Simulation summary

r2SCAN+rVV10 predicts that the etch step (*O)3SiF + HF(g) + HF(g) → (*O)2SiF2 + *OH + HF(g) (HF breaking the Si-O back bond, with a second HF as the proton's relay) on amorphous SiO2 with 1.4 free OH per nm² (at the Si that starts bonded to F at 1.58, O at 1.62, O at 1.64 and O at 1.66 Å, whose 1.66 Å bond breaks, 1.45 nm² cell) (remark: not checked against measurements; a lower adsorbed state, with the proton already passed, may exist; one patch of a glass that a learned potential made; one site of one small amorphous model; the surface is metastable, as it has a lower form) has a ΔE_ads of the co-adsorbed reactant pair (negative if favorable) of -1.34 eV. r2SCAN gives a Zn atom (bonded to 4 O; 2.84 Å from the defect) at interstitial H (charge -1; as H on metal; nearest metals Zn at 1.7 Å, Zn at 1.7 Å, Zn at 2.6 Å, Zn at 2.8 Å and Zn at 3.3 Å) in glassy InGaZnO4 (remark: not checked against measurements; a learned potential made the glass; usually not the lowest form at this charge; includes a lasting rearrangement of the glass; without the cell's charged background, about 0.2 eV higher per unit of positive charge; with the core hole its sign may differ) an initial-state Zn 1s core-level shift (CLS) from the mean Zn binding energy in the defect-free film of -0.63 eV and a defect-induced initial-state shift in the Zn 1s binding energy of the same atom of -0.10 eV. HSE06-D3//r2SCAN+rVV10 gives MgCp2 adsorbed on hydroxylated monoclinic HfO2(-111), with 2.3 terminal OH and 2.3 bridging OH per nm² (coverage 0.76 per nm², intact) (remark: not checked against measurements; partly dissociated, with a bond stretched by over 18%) an Ead (negative values indicate attraction to the surface) of -1.94 eV. r2SCAN on HSE06 geometries gives the V_Ga defect in monoclinic gallium sesquioxide (charge 0, spin 1/2, on the Ga site with 4 O at a mean 1.84 Å, about C1 symmetry, nucleus: Ga with 4 O at 1.80 to 1.99 Å, 2.76 Å from the atom with the most spin) (remark: this charge is never the stable one; the isotropic part lacks core polarization; in a test radical the isotropic part was over 25% off the all-electron value) a ⁶⁹Ga isotropic hyperfine coupling of -36.5 MHz and a ⁶⁹Ga anisotropic hyperfine parameter b (A∥ = a + 2b) of 1.45 MHz. HSE06 predicts that the Tc_Si defect in elemental silicon (charge 0, spin 1/2, about D2d symmetry, nucleus: Si with 3 Si at 2.36 Å and 1 Tc at 2.37 Å, 2.37 Å from the atom with the most spin, mean of 4 alike) has an atomic spin population (Voronoi partitioning) of -0.015 electrons, a PAW-sphere s spin population of the atom of -0.005 electrons, a site-projected net spin of p character (PAW sphere) of -0.017 electrons and a d-projected spin magnetization within the atom's PAW sphere of 0.005 electrons. r2SCAN+rVV10 predicts that the reaction PhCOOH → C7H5O2* + H* (by C-H scission; PhCOOH = benzoic acid) on clean (0001) facet of Ru (1.01 nm² cell) has a q_Bader of the reacting Ru atom at the transition state of 0.11 e, a q_Bader of the reacting C atom at the transition state of -0.22 e and a q_Bader of the reacting H atom at the transition state of -0.04 e. HSE06 on r2SCAN geometries gives an In atom (with a share of the trapped electrons; neighbours O at 2.12, 2.12, 2.32 and 2.50 Å; nearest metal Ga at 2.71 Å; 1.69 Å from the defect) at an O vacancy (charge 0; the missing O was bonded to 3 In and 1 Ga; nearest metals In at 1.7 Å, Ga at 1.7 Å, In at 2.6 Å, In at 2.8 Å and In at 3.5 Å) in amorphous In-Ga-Zn-O (In:Ga:Zn = 3:1:1) (remark: such values missed their lab check, which had only other elements; a learned potential made the glass; the sign means little, as η is near 1) a ¹¹⁵In quadrupolar coupling constant C_Q of 279 MHz and an EFG tensor asymmetry of 0.90. ωB97M-V//r2SCAN+rVV10 predicts that the reaction Zr* + F* + Si(CH3)3(OCH3)(g) → Zr(OCH3)* + SiF(CH3)3(g) at the added Zr atom (originally bonded to 6 F) on β-ZrF4(100) with one added ZrF4 unit (1.54 nm² cell) (remark: not checked against measurements; a state may be metastable) has a ΔE_uptake of the ligand of -0.49 eV.